Simulation summary

Crystal; Symmetry; System; Method; Remark; Result
La2Zr3Zn2; -; slab cut parallel to the (11-20) plane, ~8 Å thick, indexed on the ordered crystal's axes, outermost La replaced by Lu; DFT-r2SCAN; -; electronic density of states near the Fermi level (within about 0.2 eV) 1.081 states/eV per atom
tetragonal HfPd5Al; P4/mmm; Pt_Pd defect (12-fold site), 1 in every 20 substituted; DFT-r2SCAN; -; "cell length a 4.005 Å; c-axis lattice parameter 6.943 Å; mean distance between the dopant and its 12 nearest neighbours 2.818 Å; change in cell volume per atom 0.095 %"
hexagonal Mg3Y3Pd2Au; P-62m; (10-10) facet, 12.9 Å thin film; DFT-HSE06; -; workfunction 3.20 eV
tetragonal ScTi2Ga4; I4/mmm; -; r²SCAN+SOC; -; electronic density of states near the Fermi level (within about 0.2 eV) 0.700 states/eV per atom
hexagonal CaZnGe; P63/mmc; (11-20) facet, 6.4 Å thin film; r²SCAN+SOC; -; workfunction 4.11 eV
Ga3Al3P4Sb2; Cm; -; DFT-HSE06; -; "calculated max. energy gap near E_F 1.450 eV; calculated energy gap between occupied and unoccupied states 1.450 eV"
hexagonal Ti6CuGa2; P-62m; -; PET-MAD-S 1.6 (machine-learned potential); -; "Hill shear modulus 57.15 GPa; Young's modulus (Voigt–Reuss–Hill average) 146.7 GPa; elastic modulus C11 195.9 GPa; elastic modulus C12 82.73 GPa; elastic modulus C13 79.27 GPa; elastic modulus C33 151.9 GPa"
monoclinic Ba2Ga2Al2Se7S; Cm; -; DFT-r2SCAN; -; "mass per unit volume 4.323 g/cm3; mean nearest-neighbor separation 2.512 Å; cell length a 11.44 Å; lattice parameter b 11.42 Å; c-axis lattice parameter 6.193 Å; conventional unit cell angle β 90.48 deg"
tetragonal V2Pt9Au; P4/mmm; Vac_Pt⁰ defect (site 3 of 4), 24 atoms/cell; v2-sregTM; doubtful; M_tot per cell 1.592 Bohr magnetons
orthorhombic BaTa6O16; Amm2; P_O defect (site 10 of 10), 3.12% P doping; DFT (LDA); -; "M_tot per cell 1 Bohr magnetons; highest spin magnetic moment among all atomic sites 0.617 Bohr magnetons"
orthorhombic Ag2Cu3Al8; Cmmm; Zn_Ag defect, 1 in every 4 substituted; DFT-PBEsol; -; electronic density of states near the Fermi level (within about 0.4 eV) 0.276 states/eV per atom
Sn4PtS10; C2/m; sheet, 2 layers; rev-vdW-DF2; -; electron affinity 5.22 eV
hexagonal Sc5Si3; P63/mcm; Fe_Si defect, 1 in every 12 substituted; DFT-r2SCAN; -; electronic density of states near the Fermi level (within about 0.4 eV) 0.645 states/eV per atom
monoclinic Zr2Sn3S7Se3; Cm; isolated sheet, 2 monolayers; DFT (LDA); -; electron affinity 5.63 eV
monoclinic TiMo3Ge7Si; Pm; Ti_Mo⁰ defect (site 3 of 3), 24-atom supercell, elemental reference states; DFT (LDA); -; formation enthalpy -0.29 eV
rhombohedral MgCN2; R-3m; Mo_Mg defect, 1 in every 13 substituted; DFT-r2SCAN; -; "cell length a 3.258 Å; c-axis lattice parameter 14.20 Å; mean distance between the dopant and its 6 nearest neighbours 2.215 Å; change in cell volume per atom 0.133 %"